Calculated properties

Formula  Symmetry  Case  Theory  Result
tetragonal TaTeF2  #123  Sb_Te, 1 of 8 replaced  DFT-PBEsol  cell length a 4.045 angstrom; c 5.341 angstrom; average nearest-neighbor distance at the 2-coordinate dopant site 2.690 angstrom; ΔV_atom/V_atom -0.237 %
trigonal W2S3Se  #156  Fe_W (next to 6 S), +1% biaxial strain in the (0001) plane, 1/8 doping  PBE+D3(BJ)  cell length a 3.216 angstrom; c 12.18 angstrom; average nearest-neighbor distance at the 6-coordinate dopant site 2.350 angstrom; ΔV_atom/V_atom -0.635 %